With DFT-r2SCAN, we obtain for an In atom (bonded to 5 O; 2.07 Å from the defect) at an O vacancy (charge +2; the missing O was bonded to 2 In, 1 Ga and 1 Zn; nearest metals In at 2.1 Å, Ga at 2.2 Å, In at 2.3 Å, Zn at 2.6 Å and In at 3.2 Å) in amorphous mixed oxide of indium, gallium and zinc in the atomic proportions 2:3:1 (remark: not checked against measurements; a learned potential made the glass; without the cell's charged background, about 0.2 eV higher per unit of positive charge; with the core hole its sign may differ) an initial-state In 1s core-level shift (CLS) from the mean In binding energy in the defect-free film of 0.55 eV and an In 1s binding energy shift in the initial-state approximation, relative to the same atom without the defect of 0.40 eV.